Computed values

Formula & Space group & Functional & Result \\
\hline
Ag5ScLa6 & Cmmm & DFT-r2SCAN & silver 4d occupation number per atom 9.7; DOS-weighted average of E − E_F over occupied Ag 4d states -5.01 eV \\
Mg2ZnWO6 & R3 & DFT-r2SCAN & zinc 3d occupation number per atom 9.9; Zn 3d-band center vs. VBM (occupied states) -4.44 eV; tungsten 5d occupation number per atom 3.0; W 5d-band center vs. VBM (occupied states) -4.68 eV; oxygen 2p occupation number per atom 5.1; O 2p-band center vs. VBM (occupied states) -2.61 eV \\
Zn3PtNi2Zr3 & P-62m & DFT-r2SCAN & zinc 3d occupation number per atom 9.9; DOS-weighted average of E − E_F over occupied Zn 3d states -7.27 eV \\
C17H15NO4S & P-1 & r²SCAN+rVV10 & carbon 2p occupation number per atom 2.8; C 2p-band center vs. VBM (occupied states) -4.54 eV; hydrogen 1s occupation number per atom 0.7; H 1s-band center vs. VBM (occupied states) -5.13 eV; oxygen 2p occupation number per atom 4.6; O 2p-band center vs. VBM (occupied states) -3.97 eV \\